Q: What does r²SCAN+rVV10 give for one Zn adatom on free-standing monolayer 1H-MoS$_{2}$ with one Mo replaced by Nb (activated state for permeation through the membrane)?
A: The minimum Zn–Nb distance is 3.02 angstrom and the E$_{def}$(sheet) is 6.26 eV.